Computed values

Task: estimate the ωB97M-V//ωB97X-D3(BJ) result for the reaction HfOCl(g) → HfO(g) + Cl(g) (remark: not checked against measurements).
Answer: bond dissociation energy at 0 K 4.17 eV

Q: What does B2GP-PLYP-D3(BJ)//ωB97X-D3(BJ) give for the reaction PF4(g) → PF3(g) + F(g) (remark: not checked against measurements)?
A: The bond dissociation energy at 0 K is 2.36 eV.

Q: What does r²SCAN-D4//ωB97X-D3(BJ) give for the gas-phase dissociation SiMeEt → SiEt + CH3 (remark: not checked against measurements)?
A: The bond dissociation energy at 0 K is 2.91 eV.

Q: What does ωB97M-V//ωB97X-D3(BJ) give for the gas-phase dissociation Hf(NMe2)3 → Hf(NMe2)2 + NMe2 (remark: not checked against measurements)?
A: The bond dissociation energy at 0 K is 3.63 eV.